Simulation summary

Mg2ZnTe3 (Imm2)
functional: G₀W₀@r2SCAN (with r2SCAN's spin-orbit coupling added)
calculated smallest direct gap from G0W0 with spin-orbit coupling: 3.22 eV
calculated energy difference between the lowest direct and fundamental quasiparticle gaps (G₀W₀ including spin–orbit coupling): 0.00 eV